Calculated properties

Task: estimate the r2SCAN molecular dynamics result for one impact of a neutral 25 eV Ar atom on α-quartz SiO2(0001) with 9.7 geminal silanols per nm², after adding 2.8 HCl per nm² (incident along the normal, aimed at a point 0.1 Å from the highest Si atom, on a line that passes 1.83 Å from H 1.2 Å above the top and 1.46 Å from H 0.7 Å above the top, slab at 0 K, depths below the host's highest atom, negative above it) (remark: one trajectory, not a mean).
Answer: depth of the projectile at t = 1.2 fs -4.96 Å, depth of the projectile at t = 7.1 fs -4.31 Å, depth of the projectile at t = 13 fs -3.66 Å, depth of the projectile at t = 19 fs -3.02 Å, depth of the projectile at t = 25 fs -2.37 Å and depth of the projectile at t = 31.1 fs -1.74 Å

Q: What does r2SCAN give for a C dangling bond (backed by three Si, a C adatom over a second-layer C) near the interface of SiO2 on the polar faces of 4H-SiC (0.5 Å into the amorphous SiO2 from interface 1, the Si face, (0001), of 4H-SiC against SiO2, total charge 0, reaction: C• + HF → C-F + H) (remark: one path at one site in one model; the released atom ends up bonded, not free; an end point may not be fully relaxed; the path dips below its start; not checked against measurements)?
A: The reaction energy ΔEr (EFS − EIS) is -0.38 eV.

Q: What does one-shot HSE06 on r2SCAN+rVV10 orbitals and geometries give for a free-standing (110) film of 6 cation layers cut from rutile (P42/mnm) SnO2 (2×1 cell, bare, doped with 2 In for Sn and 1 O vacancy per 43 Å² cell, dopants in the outermost cation layer) (remark: not checked against measurements)?
A: The solution energy (taking up bixbyite In2O3 and giving off rutile SnO2) is -0.039 eV per In.

Q: What does ωB97M-V//r2SCAN+rVV10 give for the reaction O-H* + Sb(OEt)3 → O-Sb(OEt)2* + EtOH (first ligand exchange) on hydroxylated monoclinic HfO2(-111) with 2.3 terminal and 2.3 bridging OH/nm² (A = 1.31 nm² per surface cell) (remark: not checked against measurements)?
A: The reaction energy at the most stable site found, from separated reactants to separated products is -1.85 eV.

Task: estimate the G0W0@ωB97X-D3(BJ)//ωB97X-D3(BJ) result for gaseous ReI5 (name: rhenium pentaiodide) (remark: not checked against measurements).
Answer: binding energy of the occupied level numbered 7 from the HOMO, degenerate sets counted once 9.9 eV, binding energy of the occupied level numbered 8 from the HOMO, degenerate sets counted once 11.1 eV, binding energy of the occupied level numbered 9 from the HOMO, degenerate sets counted once 11.7 eV, binding energy of the occupied level numbered 10 from the HOMO, degenerate sets counted once 12.0 eV, binding energy of the occupied level numbered 11 from the HOMO, degenerate sets counted once 12.4 eV and binding energy of the occupied level numbered 12 from the HOMO, degenerate sets counted once 12.5 eV

Task: estimate the r2SCAN molecular dynamics result for one impact of a neutral 50 eV Ar atom on H-terminated Si(111) with 7.8 H per nm² replaced by Cl (0° incidence, line of flight 1.72 Å from Cl located 2.1 Å above the top and 1.72 Å from Si located at the top, surface temperature 0 K, depths relative to the host's highest atom, below positive) (remark: one trajectory, not a mean).
Answer: slab kinetic energy at 0.8 fs 0.00 eV, slab kinetic energy at 5 fs 0.00 eV, slab kinetic energy at 9.2 fs 0.00 eV, slab kinetic energy at 13.5 fs 0.06 eV, slab kinetic energy at 17.9 fs 0.69 eV and slab kinetic energy at 22.5 fs 2.78 eV

Q: What does r2SCAN+rVV10 give for SiF4 on the clean wurtzite ZnO(10-10) surface (molecularly adsorbed at 0.75 per nm²)?
A: The net Bader charge of the adsorbate is -0.01 e and the VL shift upon adsorption is 0.65 eV.

Task: estimate the LDA result for antipolar orthorhombic (Pbca) ZrO2 with N on 1.56% of the anion sites and Cl on 1.56% of the anion sites (stress-free, Zr32O62NCl cell) (remark: not checked against measurements).
Answer: short lattice constant of the pseudocubic cell 5.005 Å, intermediate axis length of the pseudocubic unit cell 5.049 Å and longest pseudocubic lattice parameter 5.225 Å

Q: What does r2SCAN+rVV10 give for the band of the antisymmetric deformation of CH3 bonded to N (mixed with the umbrella of CH3 bonded to N; the lower in wavenumber of 2 such; 2 modes per cell) at the reacting site after the step SiMe3(NMe2) → SiMe3* + NMe2* on GaN(10-10) (bare) (in-plane cell area of 1.0 nm²) (remark: not checked against measurements; the product may have lower forms)?
A: The surface-normal component of the infrared intensity per cell is 2.2 km/mol.

Q: What does r2SCAN give for near-interfacial V_O defect with one N atom added, a-SiO2 on a-InGaZnO4 (0.8 Å into the a-InGaZnO4 from interface 1) (remark: one site in one model; a lower structure may be missing; includes a wider rearrangement of the stack; an unsure charge correction; not checked against measurements)?
A: The ΔE_pass relative to N2 molecules, EF at mid-gap of a-InGaZnO4 (negative = exothermic) is -0.40 eV and the reaction energy of passivation by NH3 with release of 3/2 H2, Fermi level at midgap of amorphous InGaZnO4 (negative = exothermic) is 0.59 eV.

Task: estimate the RPBE on PBEsol geometries result for Re solute substituting for Au at the 60° dislocation with Burgers vector 1/2⟨110⟩ in Au [Fm-3m] (dislocation with b = 1/2⟨110⟩ lying along ⟨110⟩ in the (111) slip plane, defect–image distance 8.7 Å along the line) (remark: the same calculation in r2SCAN missed its lab check in other metals; relaxed with another moment than this method's; only the best place tried, as it's hardly bound or is repelled).
Answer: Eb to the dislocation, positive if attractive 0.05 eV

Task: estimate the r2SCAN+rVV10//rev-vdW-DF2 result for the reaction Si3H8* → SiH3SiHSiH3* + H* on Ru/Si-terminated CsCl-type RuSi(110) precovered with 6.2 CO per nm² (0.97 nm² cell) (remark: the same calculation in rev-vdW-DF2 missed its lab check on clean surfaces' barriers; it may split as it lands; the barrier may be too high, as the path starts above the reactants' lowest state).
Answer: activation energy (Ea) relative to the adsorbed reactant state 0.88 eV

Q: What does r2SCAN+rVV10 give for Ca/Zr co-substituted wurtzite GaN with cation-site fractions of 16.7% Ca and 16.7% Zr ((0001) film, -2% biaxial strain, one Ga32Ca8Zr8N48 SQS)?
A: The average Bader charge per Ga atom is 1.63 e, the average Bader charge per Ca atom is 1.44 e, the average Bader charge per Zr atom is 2.26 e and the average Bader charge per N atom is -1.71 e.

Task: estimate the PBEsol ΔSCF on r2SCAN+rVV10 geometries result for a C atom (in C11H19O2; bonded to 3 H and C; one of 6 alike) of reacted 2,2,6,6-tetramethyl-3,5-heptanedione (enol) (split into C11H19O2 (on Zr) and H (on O)) on hydroxylated (-111) surface of monoclinic ZrO2 with 4.5 bridging OH groups per nm² (0.56 nm⁻² coverage) (remark: its lab check passed, but had no case like this; other products may be lower).
Answer: C 1s core-level binding energy (CLBE, from the surface's pre-adsorption vacuum level, aligned to one measured peak) 289.50 eV

Task: estimate the rev-vdW-DF2 result for an ordered monolayer of the carboxylic acid C5H10O2 (R-COOH → RCOO* + ½ H2, R = butyl) on clean aluminum (111) surface (surface density 3.63 molecules per nm², 1 in each cell) (remark: this kind of calculation missed its lab check).
Answer: film thickness from the topmost atom of the uncoated substrate to the topmost atom of the monolayer, ignoring hydrogen 5.1 Å

Task: estimate the rev-vdW-DF2 result for the reaction SiCl4* → SiCl3* + Cl* on Si-terminated MnP-type RhSi(011) (axes b < a < c) precovered with 20.2 Rh per nm² (1.58 nm² cell) (remark: this method missed its lab check on clean surfaces' barriers; the saddle is mainly another motion than the bond's breaking; it binds differently on the clean surface).
Answer: ΔETS relative to the clean surface (gas-phase reference for both) -1.13 eV

Task: estimate the RPBE//r2SCAN+rVV10 result for the reaction W(CO)6* → W(CO)6(g) at the added W atom (originally bonded to 4 W) on adatom-bearing W(110) (surface area of 1.77 nm² per cell) (remark: not checked against measurements; a state may be metastable).
Answer: E_des(etch product) 2.24 eV

Task: estimate the r2SCAN result for an O vacancy near the interface of SiO2 on Si0.75Ge0.25(110) strained to Si (0.3 Å into the amorphous SiO2 from interface 1) (remark: one site in one model; shallow levels aren't counted).
Answer: sole stable charge state within the Si0.75Ge0.25 band gap 0.00 e

Task: estimate the LAK on r2SCAN geometries result for an In atom (bonded to 5 O; to 6 O without the defect; 2.29 Å from the defect) at an O vacancy holding one H (charge +1; as H on metal; the missing O was bonded to 3 In and 1 Ga; nearest metals Ga at 1.9 Å, In at 2.2 Å, In at 2.3 Å, In at 2.7 Å and Zn at 3.0 Å) in amorphous mixed oxide of indium, gallium and zinc in the atomic proportions 3:1:2 (remark: such values missed their lab check, which had only other elements; a learned potential made the glass).
Answer: ¹¹⁵In quadrupolar coupling constant C_Q 89 MHz

Q: What does r2SCAN-D4//ωB97X-D3(BJ) give for the ligand-exchange pathway from AlHCl2 + SiH4 to AlH2Cl + SiH3Cl in the gas phase (remark: not checked against measurements)?
A: The enthalpy of reaction at 298 K is 74.2 kJ/mol.

Task: estimate the RPBE//r2SCAN+rVV10 result for the reaction SiH3* → SiH2* + H* (further dissociation; following SiH4 → SiH3* + H*; the grafted Si is bonded to three Ta of the surface) on bare Ta(110) (1.23 nm² cell) (remark: not checked against measurements).
Answer: forward activation energy 0.06 eV and reverse barrier height Eb,rev 0.55 eV

Q: What does optB88-vdW//rev-vdW-DF2 give for the dissociation of adsorbed SiI2N(CH3)2 into adsorbed SiIN(CH3)2 and I on Mo/Si-terminated tetragonal MoSi2(110) (remark: the same calculation in rev-vdW-DF2 missed its lab check; an adsorbate has partly split; no saddle was found on the path; the top lies below the separated reactants or products)?
A: The proposed-path barrier height above the adsorbed initial state is -0.02 eV.

Task: estimate the r2SCAN+rVV10//rev-vdW-DF2 result for the elementary step HCOOH* → HCOO* + H* on N(CH3)2-covered Mo(110) with 4.5 preadsorbed N(CH3)2 per nm² (in-plane cell area 1.12 nm²) (remark: the same calculation in rev-vdW-DF2 missed its lab check on clean surfaces' barriers; the barrier may be too high, as the path starts above the reactants' lowest state; the layer rearranges into a higher form than its reference, and a lower one may exist; any barrier to entering the layer is left out).
Answer: apparent activation barrier, referenced to the gas-phase reactant -0.68 eV

Task: estimate the r2SCAN result for I migration by the interstitial mechanism in HfN [Fm-3m] (at rest I takes a site of N and pushes that atom out, at the highest saddle for diffusion in three dimensions, I next to 4 N and 4 Hf, host N/Hf displaced off the lattice sites).
Answer: partial charge on iodine from Bader analysis -0.37 e and I Bader volume 19.4 Å³

Q: What does B3LYP-D4/C-PCM give for the third TS in the aqueous-phase cleavage of the Si-N bond of Si(CH2SiH3)(OH)2-NHSiH3 (a cluster model of SiCN) by OH⁻ anion with N(CH3)4⁺ cation (3 further explicit waters, etchant at 1 mol/L, its parts already together, associative path; at this point: Si-N breaks)?
A: The Si-N bond distance (bond to the leaving group) is 2.459 Å and the magnitude of the unstable-mode frequency is 134 cm-1.

Q: What does DD-PBE0 on HSE06 geometries give for the Ga-Si pair (GaAs–SiAs) in GaAs (charge 0, spin 1/2, about C1 symmetry, nucleus: Ga with 1 Ga at 2.39 Å and 3 As at 2.43 to 2.49 Å, 2.39 Å from the atom with the most spin) (remark: sensitive to the k-mesh; rough, as it's sensitive to the k-mesh; the isotropic part lacks core polarization)?
A: The ⁶⁹Ga isotropic hyperfine coupling is -51.3 MHz and the ⁶⁹Ga anisotropic hyperfine parameter b (A∥ = a + 2b) is -0.67 MHz.

Q: What does transition-state theory on r2SCAN+rVV10 with PBEsol's prefactor give for Mn/Rh(111) (single adatom, B step, triangular microfacet) (remark: this method missed its lab check on barriers; the slab's magnetism may be an artefact; the prefactor is assumed, and may be tenfold off)?
A: The frequency per pathway of exchange descent at the step edge at 25 °C is 1500 s⁻¹, the frequency per pathway of exchange descent at the step edge at 100 °C is 110000 s⁻¹, the frequency per pathway of exchange descent at the step edge at 250 °C is 1.3e+07 s⁻¹ and the frequency per pathway of exchange descent at the step edge at 400 °C is 1.9e+08 s⁻¹.

Task: estimate the r2SCAN result for Re(10-10) surface [P6_3/mmc] (16.7 Å thick slab, relaxed (1×1) surface, cleaved between atomic layers 1.59 Å apart) (remark: in r2SCAN the structure is unstable, or nearly so, even before it's strained).
Answer: workfunction 4.7 eV
Experiment gives Re (hcp, P63/mmc) a work function of 4.72 eV.

Task: estimate the HSE06+rVV10 on r2SCAN+rVV10 geometries result for one vanadium atom on an unsupported 1H-MoTe2 monolayer with a pair of tellurium vacancies stacked directly above one another in the two faces (remark: not checked against measurements; leaving the opening costs more).
Answer: barrier to cross the sheet from its landing position 0.60 eV

Task: estimate the r2SCAN+rVV10 on rev-vdW-DF2 geometries result for an ordered monolayer of the phosphonic acid C2H7O3P (R-PO(OH)2 → RPO3H* + H*, R = ethyl, H* on a surface anion) on bare rutile SnO2(110) (remark: not checked against measurements; sensitive to the slab's thickness; a small difference, which magnifies errors; at one density or more, a proton has passed between the heads, so the equation gives their average form; at one density or more, protons moved, so the layer isn't quite the equation's product).
Answer: reaction energy per additional molecule as coverage goes from 2.33 to 3.11 nm⁻² (negative if favourable) -2.0 eV

Q: What does LAK on r2SCAN geometries give for an H atom (neighbours Ga at 1.67 Å (which has 4 O), Ga at 1.72 Å (4 O); nearest O at 2.45 and 2.56 Å) at an O vacancy holding one H (charge +1; as H on metal; the missing O was bonded to 3 Ga; nearest metals Ga at 1.7 Å, Ga at 2.1 Å, Ga at 2.3 Å, Ga at 3.3 Å and Ga at 3.3 Å) in amorphous Ga2O3 (remark: such values missed their lab check, which had only other elements; a learned potential made the glass)?
A: The quadrupolar coupling C_Q(²H) is 0.087 MHz and the asymmetry parameter of the nuclear quadrupole interaction is 0.22.

Task: estimate the r2SCAN result for an extra Sb atom in amorphous Ir45Ta55 (relaxed from the largest voids, mean over sites) (remark: this method missed its lab check; a learned potential made the glass; single hops understate the barrier to diffusion).
Answer: lowest hopping barrier (single jump) 1.62 eV